DFT results

Compound	System	Functional	Remark	Initial-state contribution to the O 1s binding energy shift from the average over O atoms in the defect-free film [eV]	Initial-state contribution to the O 1s binding energy shift, referenced to the same atom with no defect present [eV]
a-InGaZnO (In:Ga:Zn = 4:2:3)	O atom (bonded to 3 In and 1 Zn; 2.87 Å from the defect) at an O vacancy holding two H (charge +2; as one H on metal and a hydroxyl; the missing O was bonded to 2 In and 2 Ga; nearest metals Ga at 1.8 Å, Ga at 2.2 Å, In at 2.4 Å, In at 2.5 Å and Zn at 3.5 Å)	r2SCAN meta-GGA	not checked against measurements; a learned potential made the glass; without the cell's charged background, about 0.2 eV higher per unit of positive charge; with the core hole its sign may differ	0.26	0.34